With r2SCAN, we obtain for an O atom (bonded to 1 In, 1 Ga and 1 Zn; 3.93 Å from the defect) at interstitial H (charge +1; as a hydroxyl; nearest metals Zn at 2.4 Å, Ga at 2.5 Å, Zn at 2.6 Å, Zn at 2.8 Å and Zn at 2.9 Å) in amorphous In-Ga-Zn oxide (In:Ga:Zn = 1:3:6) (remark: not checked against measurements; a learned potential made the glass; without the cell's charged background, about 0.2 eV higher per unit of positive charge; with the core hole its sign may differ) an initial-state O 1s core-level shift (CLS) from the mean O binding energy in the defect-free film of -0.06 eV and an O 1s BE shift (initial state only, same atom, defective minus pristine) of 0.18 eV.

With HSE06 on r2SCAN geometries, we obtain for a Ga atom (bonded to 4 O and 1 H; to 5 O without the defect; 2.03 Å from the defect) at an O vacancy holding two H (charge +2; as one H on metal and a hydroxyl; the missing O was bonded to 1 In and 3 Ga; nearest metals Ga at 1.9 Å, Ga at 2.2 Å, Ga at 2.3 Å, In at 2.5 Å and Ga at 3.6 Å) in amorphous In-Ga-O with In:Ga = 1:5 (remark: such values missed their lab check; a learned potential made the glass) a C_Q(⁷¹Ga) of 19.3 MHz.

Calculations on the gas-phase reaction V(NtBu)(OtBu)3 → V(NtBu)(OtBu)2 + OtBu with a collision-limit estimate on r2SCAN-D4//PBE0-D3(BJ) (remark: not checked against measurements) yield a log10 of the upper-bound first-order rate constant (s⁻¹) in the high-pressure limit at 200 °C of -18.9, a log10 of the upper-bound first-order rate constant (s⁻¹) in the high-pressure limit at 300 °C of -11.8 and a log10 of the upper-bound first-order rate constant (s⁻¹) in the high-pressure limit at 400 °C of -6.8.

Calculations on the gas-phase dissociation MoCl(NMe2)⁺ → MoCl⁺ + NMe2 with ωB97M-V//ωB97X-D3(BJ) (remark: not checked against measurements; unsure, as CCSD(T) disagrees) yield a reaction energy for dissociation at 0 K of 4.01 eV.

Calculations on the reaction O-H* + Ge2H6 → O-GeH2(GeH3)* + H2 on methylated amorphous SiO2 (a model of SiOCH), with 2.8 Si-CH3 and 1.4 OH per nm² (1.45 nm² cell) with optB88-vdW//r2SCAN+rVV10 (remark: not checked against measurements; one patch of a glass that a learned potential made; the slab may have a lower form) yield an energy change of reaction from isolated reactants to adsorbed products of -0.66 eV, a reaction energy between isolated reactants and isolated products of -0.58 eV and a product desorption energy of 0.08 eV.

With r2SCAN+rVV10, we obtain for AsH₃/NH-terminated TiN(111), NH filling the next N layer (non-dissociative adsorption, θ = 1.08 nm⁻²) (remark: an idealized termination) a slab deformation energy of 0.01 eV, an adsorbate strain energy (distortion/interaction analysis) of 0.00 eV, an E_int between the deformed adsorbate and surface of -0.24 eV, a nonlocal correlation contribution to the adsorption energy (dispersion) of -0.15 eV, an adsorption ΔZPE of 0.02 eV and a maximum harmonic frequency of the adsorbate of 2189 1/cm.

With HSE06, we obtain for N substitutional at the Se site of freestanding single-layer 1T-HfSe₂ (remark: depends on the cell's size; a lower bound, as the guest's own compounds aren't counted; not checked against measurements) a formation energy in charge state 0, Hf-rich conditions, with N in equilibrium with N₂ gas of -1.25 eV and a formation energy in charge state 0, Se-rich conditions, with N in equilibrium with N₂ gas of 1.07 eV.

With DD-PBE0 on HSE06 geometries, we obtain for the Si-Li pair (SiGa–LiZn) in indium gallium zinc oxide (P2/m, no. 10) (Ga and Zn ordered in rows, charge +1, spin 1/2, about C1 symmetry, nucleus: Si with 4 O at 1.64 to 1.68 Å, part of the defect, 5.08 Å from the atom with the most spin) (remark: the isotropic part lacks core polarization) an isotropic HFCC of ²⁹Si of 0.04 MHz and a b(²⁹Si) (A∥ = a + 2b) of -0.10 MHz.

With optB88-vdW//rev-vdW-DF2, we obtain for MoH2(EtCp) adsorbed on Mo(110) (remark: the same calculation in rev-vdW-DF2 missed its lab check) an energy of formation from Mo(s), CH₄(g) and H₂(g) of 4.28 eV.

Calculations on a free pair of neutral titanium and osmium atoms (lowest-lying state found, measured from the free-atom dissociation limit) with scalar-relativistic Hartree-Fock (remark: not checked against measurements) yield a pair interaction energy at an interatomic distance of 0.7 Å of 672.0 eV, a pair interaction energy at an interatomic distance of 0.8 Å of 383.2 eV and a pair interaction energy at an interatomic distance of 0.9 Å of 223.7 eV.

With r2SCAN-D4/SMD//B3LYP-D4 with 12 explicit outer waters, we obtain for the complexation equilibrium [RuF₄(H₂O)₂]⁻(aq) + F⁻(aq) ⇌ [RuF₅(H₂O)]²⁻(aq) + H₂O (remark: the same calculation in ωB97M-V/SMD missed its lab check; the method's mean absolute error on like measurements is 1.9 log units) a log10 of the stability constant at 25 °C of -4.8.

With ωB97X-D3(BJ), we obtain for gaseous Zr(CF3)Cl3⁻ (doublet, anion of: trichloro(trifluoromethyl)zirconium) a distance between Zr and C of 2.330 Å, a distance from the Zr centre to the nearest ligand Cl atom of 2.410 Å, a longest center-to-ligand Zr–Cl distance of 2.420 Å, a smallest C–Zr–Cl valence angle of 96 deg, a max. bond angle C-Zr-Cl of 122 deg and a smallest chlorine–zirconium–chlorine angle of 107 deg.

Calculations on monoclinic Hf₀.₅Zr₀.₅O₂, space group P21/c, doped with manganese (9.38% of cation sites) and containing 4.69% compensating oxygen vacancies (σ = 0, single SQS configuration, Zr₁₅Hf₁₄Mn₃O₆₁) with r2SCAN (remark: not checked against measurements) yield a pseudocubic short-axis length of 5.152 Å, a length of the middle pseudocubic axis of 5.162 Å and a largest pseudocubic lattice parameter of 5.316 Å.

With HSE06, we obtain for interstitial H near the SiO₂/Si₀.₇₅Ge₀.₂₅(001) interface, with the Si₀.₇₅Ge₀.₂₅ strained to Si (host a-SiO₂, depth from interface 2: 2.0 Å, bonded neighbors: 1 O at q = +1, 1 H at q = -1) (remark: one site in one model; the defect moves or rebonds away from this site; its depth differs with its charge; this method missed its lab check; includes rebonding) a ΔQ (+1/-1) of 5.2 amu^½ Å.

With r2SCAN ΔSCF on r2SCAN+rVV10 geometries, we obtain for an F atom (in CHF2; bonded to C; one of 2 alike) of reacted CF2 (turned into CHF2 (with H from the slab, on Si)) on fully H-covered Si(111) (one terminal H per top Si) (areal coverage of 0.87 per square nanometer) (remark: other products may be lower) a F 1s BE (vs. E_vac of the adsorbate-free surface, one-point calibration to experiment) of 691.25 eV.

With HISS, we obtain for H_i defect in amorphous In-Ga-Zn oxide, cation ratio In:Ga:Zn = 2:1:1 (N = 171 atoms, sample 4, EF − E_CBM = 0, with respect to ½H₂) (remark: a learned potential made the glass; not checked against measurements) an E_f at the most stable site (q = +1) of -0.91 eV and a formation energy of the charge -1 defect at its most stable site, with only hydrides counted in the -1 state of 0.22 eV.

Calculations on a V_O–2H complex near the a-Al₂O₃/bixbyite In₂O₃(001) interface (in bixbyite In₂O₃, 7.3 Å from interface 1) with HSE06 (remark: one site in one model; shallow levels aren't counted; the passivant doesn't stay bonded at the defect) yield an energetically favored charge state for a Fermi energy at the top of the bixbyite In₂O₃ valence band of 4 e and a net charge of the most stable defect state when EF coincides with EC of bixbyite In₂O₃ of 2 e.

With ωB97M-V//ωB97X-D3(BJ), we obtain for the electron-induced dipolar dissociation of gaseous InFBr into F⁻ and InBr⁺ (remark: not checked against measurements) a thermodynamic threshold (T = 0 K) of 8.65 eV.

With PBEsol ΔSCF on HSE06 geometries, we obtain for a Si atom (bonded to 4 N at 1.71 to 1.77 Å; 5.1 Å into the amorphous Si3N4 from the interface at the N face (000-1) of GaN) in a stack of Si₃N₄/GaN structure with polar interfaces (remark: atoms' shifts narrowly missed their lab check; one small model of the interface; the frozen core made Si's shifts 12% too large in test molecules) a Si 2p CLS vs. mean BE inside a-Si₃N₄ of 0.04 eV, a Si 2p BE shift due to initial-state effects, relative to the average BE inside the a-Si₃N₄ layer of 0.04 eV and a final-state contribution to the Si 2p core-level shift relative to the mean line inside the amorphous Si₃N₄ of 0.00 eV.

Calculations on the silyl-transfer reaction Zn(C₂H₅)₂ + SiHCl₃ → Zn(SiCl₃)(C₂H₅) + C₂H₆ in the gas phase with PW6B95-D3(BJ)//ωB97X-D3(BJ) (remark: not checked against measurements) yield a ΔrH(298 K) of -64.7 kJ/mol.

Calculations on an ordered monolayer of the phosphonic acid C11H25O3P (R-PO(OH)2 → RPO3H* + ½ H2, R = undecyl) on clean copper (111) surface (2-molecule cell, 5.21 molecules/nm²) with rev-vdW-DF2 (remark: this kind of calculation missed its lab check; such changes were mostly too negative) yield a Φ_coated − Φ_uncoated of -1.08 eV.

Calculations on the initial uptake of tricarbonyl(trimethylenemethane)ruthenium after the inhibitor iodoethane (100 Pa; a layer with a one-molecule gap in each cell wherever it stays) on bare Ru(0001) versus amorphous SiO2 with 4.1 OH per nm² (precursor at 10 Pa) with transition-state theory on rev-vdW-DF2//r2SCAN+rVV10 (no better than guessing on published processes) (remark: this method missed its lab check on sticking probabilities; first steps on ideal surfaces, not a film's selectivity; one patch of a glass that a learned potential made; the reference surface relaxed to a lower form; the slab has a lower form; this approach missed its lab check on selectivity; uptake on Ru(0001) may be too high) yield a log10 of the ratio of the uptake rate on Ru(0001) to that on SiO₂ at 150 °C of 8.7.

With ωB97M-V/SMD//B3LYP-D4, we obtain for the aqueous cleavage of the Si-O bond of Si(CH3)(OH)2-OSiH3 (a cluster model of a low-k organosilicate) by NH2OH (by its O) (3 added explicit waters, c(etchant) = 1 mol/L, along the associative path) (remark: this method missed its lab check) a reactant-complex free energy at 25 °C, referenced to the free reactants of 23.0 kJ/mol, a Gibbs energy of activation Δ‡G for TS1 measured from the isolated reactants (formation of the Si-O bond, 25 °C) of 50.4 kJ/mol, a Gibbs energy of the addition intermediate at 25 °C measured from the isolated reactants of 49.5 kJ/mol, a free energy of the second transition state (Si–O bond breaking) relative to the isolated reactants at 25 °C of 98.9 kJ/mol and a Gibbs free energy change from the separated reactants to the product complex at 25 °C of 40.1 kJ/mol.

Calculations on In adatom on free-standing monolayer 2H-MoTe₂ with HSE06 (remark: such values missed their lab check) yield a (+1/0) donor level above the valence band of 0.95 eV, a (+1/0) donor level below the conduction band of 0.62 eV and an absolute (+1/0) transition level (vacuum level = 0) of -4.26 eV.

With RPBE//rev-vdW-DF2, we obtain for the SiH₂Cl₂(a) → SiHCl₂(a) + H(a) step on the C49-TiSi₂(021) slab terminated by Si (bulk cell with a < c < b) (remark: no saddle was found on the path) an apparent activation energy along the proposed path, relative to the reactant in the gas phase of 0.39 eV.

Calculations on initially bare monoclinic ZrO2(-111), after adsorbing 10.5 HF per nm² (1.33 nm² cell) with r2SCAN+rVV10 (remark: a rebuilt layer, which a real surface needn't reach) yield an initial mean Bader charge on lifted surface O with 2 bonds to added H of -1.29 e, a Bader charge after modification (mean), lifted surface O bonded to 2 added H of -1.22 e, an average length on the unmodified surface of the back bonds to Zr that stay intact, for surface O later lifted and bonded to 2 added H of 2.129 Å and an average length of the intact O–Zr back bonds after surface modification (lifted surface O bonded to 2 added H) of 2.288 Å.

With r2SCAN+rVV10, we obtain for the 8-cation-layer α-Al₂O₃(011̄2) slab (corundum, R3̄c) in vacuum (Miller indices referred to a 4.8 × 4.8 × 13.0 Å cell, 2 HF adsorbed per 24 Å² surface cell on each side) (remark: not checked against measurements) a cation layer 1–2 spacing change vs. bulk (layer 1 at surface, avg. of both sides) of 6.5 %, a cation layer 2–3 spacing change vs. bulk (layer 1 at surface, avg. of both sides) of -1.4 %, a cation layer 3–4 spacing change vs. bulk (layer 1 at surface, avg. of both sides) of 0.7 % and a cation layer 4–5 spacing change vs. bulk (layer 1 at surface, avg. of both sides) of -0.1 %.

Calculations on an isolated pair of neutral Co and La atoms (lowest electronic state found, spin-unrestricted) with scalar-relativistic r2SCAN yield a ⟨S²⟩ at 1.3 Å of 0.17, a ⟨S²⟩ at 1.4 Å of 0.25, a ⟨S²⟩ at 1.5 Å of 0.29, a ⟨S²⟩ at 1.6 Å of 0.28, a ⟨S²⟩ at 1.8 Å of 0.18 and a ⟨S²⟩ at 2 Å of 0.09.

With PBE0-D3(BJ)//ωB97X-D3(BJ), we obtain for the gas-phase dissociative electron attachment e⁻ + MoCl2(PMe3)2 → MoCl(PMe3)2⁻ + Cl (remark: not checked against measurements; a ground state's spin is unsure) a thermodynamic threshold (T = 0 K) of 4.17 eV.

With PBEsol + Boltzmann transport with a constant relaxation time, we obtain for Li₅Tl₂ (R3̄m, no. 166) (r²SCAN geometry) (remark: the same calculation in r2SCAN missed its lab check on Hall coefficients for a constant mean free path; a component's sign depends on the scattering that is assumed) a 295 K ordinary Hall coeff. (low field, B along a, − for electrons, + for holes) of -0.400 ×10⁻¹⁰ m³/C, an ordinary weak-field Hall coefficient at 295 K with the field along the c axis (negative for electron-like carriers) of 1.91 ×10⁻¹⁰ m³/C and an ordinary Hall coefficient R0 in the weak-field limit at 295 K, averaged over directions (negative for electron-like carriers) of 0.371 ×10⁻¹⁰ m³/C.

With ωB97M(2) with measured sublimation enthalpies and rev-vdW-DF2's formation energy of the solid, we obtain for the reaction Ni(iPr-amd)2(g) + 6 SiH2Cl2(g) → NiSi2(s) + 2 CH3CH(CH3)NC(CH3)NC(CH3)CH3(g) + 4 SiHCl3(g) + 5 H2(g) (iPr-amd: N,N'-diisopropylacetamidinate) (remark: the same calculation in ωB97M-V missed its lab check) a 298 K reaction enthalpy of -0.68 eV.

With HSE06-D3(BJ)//r2SCAN+rVV10, we obtain for a neutral Pb atom on Si's site in 2×1-reconstructed, hydrogen-passivated silicon (001) surface under −3.0% epitaxial strain (2.22 nm² supercell) (remark: its k-points omit Γ, so the gap may be too wide) a computed gap of the thin slab with its surface states (with Pb in the top atomic layer) of 1.55 eV, a highest occupied level of the slab (with Pb in the top atomic layer, relative to vacuum) of -5.12 eV, a lowest unoccupied level of the slab (with Pb in the top atomic layer, relative to vacuum) of -3.57 eV, a computed gap of the thin slab with its surface states (with Pb in the second atomic layer) of 1.55 eV, a highest occupied level of the slab (with Pb in the second atomic layer, relative to vacuum) of -5.10 eV and a lowest unoccupied level of the slab (with Pb in the second atomic layer, relative to vacuum) of -3.55 eV.